{"compound": "CF3⁻ + CF3CFC(O)CF2CF3 fragmentation channel of gas-phase C6F12O⁻", "system": "parent molecule: perfluoro(2-methyl-3-pentanone)", "method": "ωB97M-V//ωB97X-D3(BJ)", "remark": "not checked against measurements", "dissociation energy (T = 0 K) [eV]": 3.28}
{"compound": "the gas-phase dissociation Si(CF3)Cl3⁻ → Si(CF3)Cl2⁻ + Cl", "method": "ωB97M-V//ωB97X-D3(BJ)", "remark": "not checked against measurements", "dissociation energy (T = 0 K) [eV]": 2.50}
{"compound": "the gas-phase dissociation GeMe3Br⁻ (in loosely held pieces) → GeMe3⁻ + Br", "method": "ωB97M-V//ωB97X-D3(BJ)", "remark": "not checked against measurements; the ion is at best metastable; a dipole-bound anion wouldn't show in this basis", "dissociation energy (T = 0 K) [eV]": 2.45}
{"compound": "the gas-phase dissociation GeCl4(PMe3)⁺ (in loosely held pieces) → GeCl4 + PMe3⁺", "method": "ωB97M-V//ωB97X-D3(BJ)", "remark": "not checked against measurements", "dissociation energy (T = 0 K) [eV]": 0.72}
{"compound": "gas-phase fragmentation of precursor ion Te(NCO)2⁺ to product ion Te(NCO)⁺ and neutral NCO", "method": "ωB97M-V//ωB97X-D3(BJ)", "remark": "not checked against measurements", "dissociation energy (T = 0 K) [eV]": 2.64}
{"compound": "gas-phase dissociation MoCp2H⁻ → MoCp2 + H⁻", "method": "ωB97M-V//ωB97X-D3(BJ)", "remark": "not checked against measurements", "dissociation energy (T = 0 K) [eV]": 2.44}
{"compound": "reaction SeH(SH)⁺(g) → SeH(g) + SH⁺(g)", "method": "ωB97M-V//ωB97X-D3(BJ)", "remark": "not checked against measurements", "dissociation energy (T = 0 K) [eV]": 3.94}
{"compound": "gas-phase dissociation WCl5(NEtMe)⁻ → WCl4(NEtMe) + Cl⁻", "method": "ωB97M-V//ωB97X-D3(BJ)", "remark": "not checked against measurements; far from the other functionals", "dissociation energy (T = 0 K) [eV]": 2.29}
{"compound": "the gas-phase dissociation GeFI2⁻ → GeFI + I⁻", "method": "ωB97M-V//ωB97X-D3(BJ)", "remark": "not checked against measurements", "dissociation energy (T = 0 K) [eV]": 1.62}
{"compound": "bond cleavage in isolated NbO(NH2)2⁻ giving NbO(NH2)⁻ + NH2", "method": "ωB97M-V//ωB97X-D3(BJ)", "remark": "not checked against measurements; a ground state's spin is unsure", "dissociation energy (T = 0 K) [eV]": 4.18}
{"compound": "gas-phase reaction AlHBr2⁻ → AlHBr⁻ + Br", "method": "ωB97M-V//ωB97X-D3(BJ)", "remark": "not checked against measurements", "dissociation energy (T = 0 K) [eV]": 3.54}
{"compound": "the gas-phase dissociation Sn(allyl)2⁻ (rearranged) → Sn(allyl)⁻ (rearranged) + allyl", "method": "ωB97M-V//ωB97X-D3(BJ)", "remark": "not checked against measurements", "dissociation energy (T = 0 K) [eV]": 1.85}
{"compound": "gas-phase dissociation MnMe(CO)⁺ → Mn(CO) + CH3⁺", "method": "ωB97M-V//ωB97X-D3(BJ)", "remark": "not checked against measurements; a ligand is only loosely held, with no true bond", "dissociation energy (T = 0 K) [eV]": 5.18}
{"compound": "the gas-phase dissociation HfCl4(C2H4)⁺ (in loosely held pieces) → HfCl4 + C2H4⁺", "method": "ωB97M-V//ωB97X-D3(BJ)", "remark": "not checked against measurements; DFT may falsely share the charge between the ion's pieces", "dissociation energy (T = 0 K) [eV]": 0.67}
{"compound": "Br⁺ elimination from BiBr3⁺ in vacuum to yield BiBr2", "method": "ωB97M-V//ωB97X-D3(BJ)", "remark": "not checked against measurements", "dissociation energy (T = 0 K) [eV]": 4.42}
{"compound": "O loss from AsO(OH)⁺ to give As(OH)⁺ in the gas phase", "method": "ωB97M-V//ωB97X-D3(BJ)", "remark": "not checked against measurements", "dissociation energy (T = 0 K) [eV]": 3.41}
{"compound": "F⁺ elimination from SiOF2⁺ in vacuum to yield SiOF", "method": "ωB97M-V//ωB97X-D3(BJ)", "remark": "not checked against measurements", "dissociation energy (T = 0 K) [eV]": 12.05}
{"compound": "gas-phase dissociation PtMe(cod)⁺ → Pt(cod)⁺ + CH3", "system": "cod: 1,5-cyclooctadiene", "method": "ωB97M-V//ωB97X-D3(BJ)", "remark": "not checked against measurements", "dissociation energy (T = 0 K) [eV]": 2.68}
{"compound": "bond cleavage in isolated Cu(CO)3⁻ giving Cu(CO)2⁻ + CO", "method": "ωB97M-V//ωB97X-D3(BJ)", "remark": "not checked against measurements", "dissociation energy (T = 0 K) [eV]": 0.93}
{"compound": "gas-phase dissociation SnMe(SiH3)⁻ → Sn(SiH3)⁻ + CH3", "method": "ωB97M-V//ωB97X-D3(BJ)", "remark": "not checked against measurements", "dissociation energy (T = 0 K) [eV]": 2.13}
{"compound": "gas-phase reaction SiH2FCl⁻ → SiH2Cl⁻ + F", "method": "ωB97M-V//ωB97X-D3(BJ)", "remark": "not checked against measurements; the ion is at best metastable", "dissociation energy (T = 0 K) [eV]": 4.47}
{"compound": "the gas-phase dissociation AsPhCl2⁻ → AsCl2⁻ + Ph", "method": "ωB97M-V//ωB97X-D3(BJ)", "remark": "not checked against measurements; a ground state's spin is unsure", "dissociation energy (T = 0 K) [eV]": 2.89}
{"compound": "the gas-phase dissociation Fe(CO)2(NO)2⁻ → Fe(CO)2(NO) + NO⁻", "method": "ωB97M-V//ωB97X-D3(BJ)", "remark": "not checked against measurements; spin-contaminated", "dissociation energy (T = 0 K) [eV]": 3.10}
{"compound": "gas-phase dissociation CuH(vtms)⁺ (rearranged) → Cu(vtms) + H⁺", "system": "vtms: vinyltrimethylsilane", "method": "ωB97M-V//ωB97X-D3(BJ)", "remark": "not checked against measurements", "dissociation energy (T = 0 K) [eV]": 9.53}